Calculated properties

## β-Si₃N₄(0001) slab with 6.0 NH₂ and 6.0 NH surface sites per nm², reaction N-H* + ScCp3 → N-Sc(C5H5)2* + CpH (first ligand exchange), calculated in a cell of 1.50 square nanometers
RPBE//r2SCAN+rVV10 results
remark: not checked against measurements; a ligand has slipped in that state
binding energy of the reactant to the surface (negative if bound): 0.96 eV

## beta-ZrF₄ (-111), ligand transfer F* + Al(C2H5)3 → C2H5* + AlF(C2H5)2, which hands C2H5 to a top Zr atom (originally bonded to 6 F), simulation cell with a 1.80 nm² cross-section parallel to the surface
HSE06-D3(BJ)//r2SCAN+rVV10 results
remark: not checked against measurements
adsorption energy E_ads prior to reaction, with negative values for exothermic adsorption: -1.00 eV
energy of the separated products relative to the separated reactants: 0.14 eV
reaction energy to the adsorbed products, referenced to the separated reactants, excluding desorption: -0.82 eV
desorption energy of the product molecule: 0.96 eV

## low-cristobalite SiO₂(101) carrying 4.9 single (Q³) SiOH groups per 100 Å², reaction O-Si(OH)(OEt)2* + H2O → O-Si(OH)2(OEt)* + EtOH (co-reactant's ligand exchange; following O-H* + Si(OEt)4 → O-Si(OEt)3* + EtOH and then O-Si(OEt)3* + H2O → O-Si(OH)(OEt)2* + EtOH; the grafted Si is bonded to one O of the surface), calculated in a cell of 1.63 square nanometers
rev-vdW-DF2//r2SCAN+rVV10 results
remark: not checked against measurements
binding energy of the reactant to the surface (negative if bound): -0.75 eV
E_rxn (non-interacting reactants to non-interacting products): 0.32 eV
energy of reaction ΔEr at the most favourable site studied (reactants and products both separated): 0.13 eV
ΔE_rxn from separated reactants to products still adsorbed on the surface: -0.65 eV
desorption energy of the gaseous byproduct: 0.98 eV

## otherwise Cl-terminated Ge(001)-(2×1), reaction GeCl2(g) → GeCl2* (addition to dangling bonds; the Ge atom bridges the two sites) at the two atoms of one dimer (bare Ge and bare Ge), cell cross-section 2.56 nm² parallel to the surface
r2SCAN+rVV10 results
remark: not checked against measurements; one of the step's bonds has already formed
E_ads of the unreacted molecule (negative = bound): -0.67 eV

## pristine α-Al₂O₃(1-102), etch step *AlF2 + HF(g) → *AlF2-F + H (on 1 O), where F is shared with Al (HF splitting its H-F bond; once the site has reacted with 2 HF), computational cell spanning 1.22 nm² in the surface plane
r2SCAN+rVV10 results
remark: not checked against measurements
adsorption energy ΔE_ads of the unreacted species (more negative = more strongly bound): -0.95 eV
reaction energy from separated reactants to product: -2.14 eV
ΔE of the same dissociation, separated reactants to lowest-energy product found, bonding not necessarily as in the equation: -2.35 eV

## otherwise H-covered Si(110), reaction GeCl4(g) → GeCl3* + Cl* (dissociative adsorption) at two top atoms that face each other across a trough (bare Si and bare Si), 1.25 nm² cell
RPBE//r2SCAN+rVV10 results
remark: not checked against measurements
E_ads of the unreacted molecule (negative = bound): 0.21 eV
reaction energy relative to the separated reactants: -1.93 eV

## pristine Cu(110) surface, reaction ZnEt2 → ZnEt* + Et* (dissociative adsorption), cell cross-section 1.08 nm² parallel to the surface
r2SCAN+rVV10 results
remark: not checked against measurements
E_ads of the unreacted molecule (negative = bound): -2.02 eV
reaction energy relative to the separated reactants: -2.14 eV
reaction energy relative to the separated reactants, product at the best site found: -2.23 eV

## pristine W(110) surface, reaction AlMe2(OiPr) → AlMe(OiPr)* + Me* (dissociative adsorption), cell cross-section 1.13 nm² parallel to the surface
r2SCAN+rVV10 results
remark: not checked against measurements
E_ads of the unreacted molecule (negative = bound): -2.99 eV
reaction energy relative to the separated reactants: -3.25 eV
reaction energy relative to the separated reactants, product at the best site found: -3.57 eV